Simulation summary

CeY2PuO8 in Pmmm by r2SCAN shifted to the HSE06 gap => refractive index at long wavelengths 2.51, electronic permittivity 6.28, refractive index at 589 nm 3.03, birefringence at long wavelengths 0.179, birefringence at 589 nm 0.613, onset of direct absorption at 1 per μm 2.14 eV
(C6H8N2)(C6I2F4) in P-1 by r2SCAN+rVV10 shifted to the HSE06 gap => refractive index at long wavelengths 1.82, electronic permittivity 3.30, refractive index at 589 nm 1.87, birefringence at long wavelengths 0.390, birefringence at 589 nm 0.436, Abbe number 22